* fluorite thorium oxide, P = 6 GPa: DD-RSH-CAM calculated band gap 7.24 eV; vs expt.: ThO2 (Fm-3m) at ambient pressure: band gap = 5.75 eV
* Ag5Pd in P-62m, No. 189: WC calculated band gap 0.00 eV